First-principles data

Formula & Functional & Remark & Calculated lower sheet's gap [eV] & Calculated upper sheet's gap [eV] \\
\hline
bilayer with ZnPS3 on top of arsenene & HSE06 with r2SCAN's spin-orbit shift & - & 2.117 & 3.430 \\
bilayer with GaSe on top of ZnPS3 & HSE06 with r2SCAN's spin-orbit shift & - & 3.430 & 2.983 \\
bilayer with PtSTe on top of PtSe2 & HSE06 with r2SCAN's spin-orbit shift & - & 1.741 & 1.230 \\
bilayer with W0.75Mo0.25S2 on top of HfSSe & HSE06 with r2SCAN's spin-orbit shift & - & 1.411 & 2.048 \\
bilayer with HfSe3 on top of PtSe2 & HSE06 with r2SCAN's spin-orbit shift & - & 1.741 & 1.053 \\
WSi2N4 on GeSe & HSE06 with r2SCAN's spin-orbit shift & - & 1.819 & 2.730 \\
ZrS2 on PtSeTe & HSE06 with r2SCAN's spin-orbit shift & unreliable, as it has next to no gap & 1.131 & 1.981 \\
SnSe on ZnPS3 & HSE06 with r2SCAN's spin-orbit shift & - & 3.430 & 1.510 \\
bilayer with PtTeS on top of WSi2N4 & HSE06 with r2SCAN's spin-orbit shift & unreliable, as it has next to no gap & 2.730 & 1.230 \\
bilayer with MoS2 on top of HfSe2 & HSE06 with r2SCAN's spin-orbit shift & - & 1.132 & 2.074 \\
bilayer with MoTeSe on top of WSeS & HSE06 with r2SCAN's spin-orbit shift & - & 1.904 & 1.592 \\
bilayer with PtSTe on top of WTe2 & HSE06 with r2SCAN's spin-orbit shift & - & 1.139 & 1.230 \\
bilayer with PtSTe on top of PtTeSe & HSE06 with r2SCAN's spin-orbit shift & - & 1.131 & 1.230 \\
bilayer with In2Se3-oct on top of SbI3 & HSE06 with r2SCAN's spin-orbit shift & - & 2.416 & 1.504 \\
bilayer with HfSeS on top of MoTe2 & HSE06 with r2SCAN's spin-orbit shift & - & 1.367 & 1.411 \\
bilayer with InSe on top of WS2 & HSE06 with r2SCAN's spin-orbit shift & - & 2.044 & 2.388 \\
bilayer with WS2 on top of SnSe2 & HSE06 with r2SCAN's spin-orbit shift & - & 1.452 & 2.044 \\
bilayer with CdI2 on top of GaSe & HSE06 with r2SCAN's spin-orbit shift & - & 2.983 & 3.116 \\
bilayer with WTe2 on top of W0.75Mo0.25Se2 & HSE06 with r2SCAN's spin-orbit shift & - & 1.741 & 1.139 \\
bilayer with MoSSe on top of WSi2N4 & HSE06 with r2SCAN's spin-orbit shift & - & 2.730 & 1.938 \\
bilayer with InSe on top of ZrNI & HSE06 with r2SCAN's spin-orbit shift & - & 1.168 & 2.388 \\
bilayer with PtO2 on top of HfNCl & HSE06 with r2SCAN's spin-orbit shift & - & 3.373 & 3.429 \\
bilayer with GeS on top of ZrSe3 & HSE06 with r2SCAN's spin-orbit shift & - & 1.222 & 2.380 \\
bilayer with GeH on top of In2Se3-tet & HSE06 with r2SCAN's spin-orbit shift & - & 1.504 & 1.952 \\
PtTe2 on PtTeSe & HSE06 with r2SCAN's spin-orbit shift & unreliable, as it has next to no gap & 1.131 & 0.646 \\
bilayer with HfSe3 on top of GaSe & HSE06 with r2SCAN's spin-orbit shift & - & 2.983 & 1.053 \\
bilayer with GeSe on top of GeH & HSE06 with r2SCAN's spin-orbit shift & - & 1.952 & 1.819 \\
bilayer with SnS on top of BiOBr & HSE06 with r2SCAN's spin-orbit shift & - & 3.083 & 2.126 \\
ZrSe2 on Mo0.5W0.5Te2 & HSE06 with r2SCAN's spin-orbit shift & unreliable, as it has next to no gap & 1.286 & 1.075 \\
bilayer with GaSe on top of GeI2 & HSE06 with r2SCAN's spin-orbit shift & - & 2.665 & 2.983 \\
bilayer with PtSeS on top of W0.25Mo0.75Te2 & HSE06 with r2SCAN's spin-orbit shift & - & 1.328 & 2.111 \\
bilayer with WTe2 on top of PdSe2 & HSE06 with r2SCAN's spin-orbit shift & - & 2.252 & 1.139 \\